Calculated properties

crystal	space group	case	theory	remark	result
m-Hf₀.₅Zr₀.₅O₂ (-111) slab in vacuum (P21/c, 6 cation layers)	-	Hf and Zr in alternate planes, with 2 H2O taken up on each face per 44 Å² cell	r2SCAN+rVV10	not checked against measurements; sensitive to the arrangement of H	avg. bond length (cation layer no. 1 from the higher-vacuum-level surface) 2.138 Å; avg. bond length (cation layer no. 2 from the higher-vacuum-level surface) 2.133 Å; avg. bond length (cation layer no. 3 from the higher-vacuum-level surface) 2.133 Å; avg. bond length (cation layer no. 4 from the higher-vacuum-level surface) 2.133 Å; avg. bond length (cation layer no. 5 from the higher-vacuum-level surface) 2.134 Å; avg. bond length (cation layer no. 6 from the higher-vacuum-level surface) 2.136 Å
a shorted capacitor of wurtzite Al0.67Sc0.33N (0001) between Pt(111) electrodes	-	8 cation planes thick, ordered alloy with zigzag chains of the rarer cation, fcc Pt strained to fit the film, abrupt single-domain model, with Nb in place of the metal of the electrode's first plane at its top interface, polarized away from the top interface	r2SCAN+rVV10	not checked against measurements; an electrode reconstructed	change of the top interface's conduction-band barrier relative to the unmodified interface -1.04 eV
BAs	F-43m	Ge on As's site at the B core of the 90° Shockley partial, Burgers vector 1/6⟨112⟩, line along ⟨110⟩, glide plane (111), core structure: glide set, with the double-period reconstruction, one defect per 13.5 Å of line	HSE06 on r2SCAN geometries	the same calculation in r2SCAN missed its lab check in Si; only the best place tried, as it's hardly bound or is repelled; includes the potential of a charged line, which depends on the cell	defect–dislocation interaction energy at defect charge q = -1, with attraction counted as positive -0.10 eV
interstitial H near the interface of Al2O3 on cation-terminated In0.5Ga0.5As(001)	-	0.6 Å into the amorphous Al2O3 from interface 1, the upper cation-terminated (001) face of In0.5Ga0.5As against Al2O3, bonded to 1 O at charge +1, bonded to 1 O at charge -1	HISS	one site in one model; one charge is only metastable; the H stays a proton, with its electrons on the stack's own atoms; not converged with the cell's size; the same calculation in HSE06 missed its lab check	(+1/0) charge transition level above the VBM of In₀.₅Ga₀.₅As 1.95 eV
amorphous phase of In-Ga-Zn-O with 5:1:6 cation stoichiometry	-	Zn atom (bonded to 4 O; 3.45 Å from the defect) at an O vacancy holding one H (charge +1; as H on metal; the missing O was bonded to 3 In; nearest metals In at 2.1 Å, In at 2.3 Å, In at 2.5 Å, Zn at 3.4 Å and In at 3.5 Å)	HSE06 on r2SCAN geometries	such values missed their lab check; a learned potential made the glass	nuclear quadrupole coupling constant C_Q of ⁶⁷Zn 19.0 MHz
surface reaction CH₃C(CH)NC(CH₂)NC(CH₂)CH₃* → CH₃C(CH)NC(CH₂)NC(CH₂)CH₂* + H* over η2-CuAl(001) (Al/Cu termination, b < c < a setting)	-	-	RPBE//rev-vdW-DF2	not checked against measurements	ΔEr (each adsorbed species calculated separately) 0.70 eV
amorphous phase of In-Ga-Zn-O with 1:1:2 cation stoichiometry	-	15 O atoms (those within 4 Å of the defect) at an O vacancy with one H 2.1 Å away (charge -1; as H on metal; the missing O was bonded to 1 Ga and 3 Zn; the metals nearest to the vacant site are Ga at 1.5 Å, Zn at 1.7 Å, Zn at 1.8 Å, Zn at 2.0 Å and Zn at 3.3 Å)	r2SCAN	not checked against measurements; a learned potential made the glass; it may ionize in a larger cell; metals trap two of the electrons, and in HSE06 such forms are almost never as stable as charge +1; without the cell's charged background, about 0.2 eV higher per unit of positive charge	mean initial-state O 1s core-level shift (CLS) in binding energy vs. the same atoms without the defect -0.12 eV
α-quartz SiO₂	P3₂21	F–Ge complex (F_O–Ge_Si), in its lowest form at each charge	HSE06	not checked against measurements	(+/0) charge transition level above the VBM 3.98 eV; rate of change with pressure of ET − EV for the (+1/0) level 152 meV/GPa; linear pressure coefficient of E_CBM − ε(+1/0) -47 meV/GPa
V_O with 2 added H near the m-HfO₂(001)/a-SiO₂ interface	-	0.2 Å into the monoclinic HfO2 from interface 1	r2SCAN	one site in one model; the same calculation in HSE06 missed its lab check	(0/-2) charge transition level above the VBM of monoclinic HfO₂ 4.29 eV
GaN(0001) surface with OH on 75 % of the outermost Ga atoms and H₂O on the remaining 25 %	-	recoil ejection of Ga(OH) from the surface, kick along the outward normal to the group Ga(OH) as a whole, which has 3 Ga-N bonds to the surface and whose Ga lies 2.34 Å below the highest atom, 1.05 nm² cell at 0 K	r2SCAN+rVV10 on r2SCAN geometries	not checked against measurements	unrelaxed removal energy of neutral Ga(OH) (all atoms fixed) 7.64 eV
3C-SiC	-	C–vacancy complex (C_Si–V_Si), 3C polytype, charge -1, spin 3/2, about Cs symmetry, nucleus: C with 4 C at 1.57 to 1.67 Å, part of the defect, 1.57 Å from the atom with the most spin	r2SCAN on HSE06 geometries	in a test radical the isotropic part was over 25% off the all-electron value	¹³C Fermi contact term a -8.03 MHz; ¹³C anisotropic hyperfine parameter b (A∥ = a + 2b) 0.36 MHz
Ge(100)-(2×1) with every dimer capped by one OH and one H, the OH groups aligned on one side of the row	-	In atom (in C2H6In; bonded to 2 C, and to 2 O of the surface) of the adsorbed product of the step O-H* + InMe3 → O-InMe2* + CH4, coverage 0.78 per nm²	r2SCAN+rVV10	the product may have lower forms	distance from In to its nearest bonded C neighbour 2.14 Å; In-C bond length (max) 2.15 Å; distance from In to the nearest surface O atom 2.09 Å; longest In–O bond length to the surface 2.37 Å; z coordinate relative to the highest non-hydrogen atom of the slab without adsorbate 1.3 Å